Simulation summary

Fe5SbAs3 (Imm2) was studied in r2SCAN, where its magnetic moment equals 1.46 μB per atom.
RbKCu4Cl4I2 (Pm) (+1.5% biaxial strain in the (100) plane) was studied in r2SCAN, where its electron effective mass equals 0.40 electron masses.
Within HSE06, CaCd3Se2Te2 (P3m1) is found to have an electron effective mass of 0.16 electron masses.
Within r2SCAN, LiNbO3-type TiFeO3 is found to have a largest spin moment on one atom of 3.742 μB. In the lab, TiFeO3 (R-3) shows an ordered moment of 4 μB (for Fe, approximate, neutron diffraction).
pyrochlore yttrium zirconate (+2.4% uniaxial strain along [001]) was studied in HSE06, where its theoretical band gap equals 4.45 eV.
MgRh5P (P4/mmm) (on the lattice of MgPt5P) was studied in WC, where its density of states within about 0.2 eV of the Fermi level equals 1.169 states/eV per atom.
Within HSE06, BaSrRhH5 (Imm2) (remark: doubtful: the k-points may have missed a band edge, or a crossing of bands) is found to have a theoretical smallest direct gap of 1.298 eV.
Within CHGNet 0.3.0 (machine-learned potential), Mg2Ni10As3P (C2) (+1.5% biaxial strain in the (010) plane) is found to have a volume of 13.2 Å³ per atom.
Within SevenNet-l3i5 (machine-learned potential), W5Si3 (I4/mcm) (+0.8% biaxial strain in the (110) plane) is found to have an energy relative to the unstrained cell of 2.227 meV/atom and a mean in-plane stress, positive in tension of 3.027 GPa.
Within DD-PBE0, Al6Se5S (P3m1) is found to have a theoretical band gap of 2.19 eV.
Within PBEsol, palmierite-type strontium orthovanadate (+2% biaxial strain in the (10-10) plane) is found to have a hole mass (harmonic mean over directions) of 1.927 m_e, an energy relative to the unstrained cell of 5.290 meV/atom and a mean in-plane stress, positive in tension of 3.080 GPa.
Within r2SCAN, CeAg3Sb2 (P-3m1) is found to have a formation energy of -0.40 eV per atom.
CeV2 (P6/mmm) was studied in r2SCAN, where its lowest optical phonon at the zone centre (negative if imaginary) equals -108.7 cm⁻¹.
Within SevenNet-l3i5 (machine-learned potential), SrMgF4 (strontium magnesium tetrafluoride) (I4_1/a) (remark: without LO-TO splitting) is found to have a highest zone-center phonon of 491 cm⁻¹.
PdAl (P213) was studied in LDA, where its density of states within about 0.2 eV of the Fermi level equals 0.269 states/eV per atom.
Within r2SCAN, Ru3Ga2B2 (Cmmm) (on the lattice of Ru3Al2B2) is found to have a mean distance to the nearest neighbour of 2.238 Å and a mean distance from the Ga site to its 14 nearest neighbours of 2.724 Å.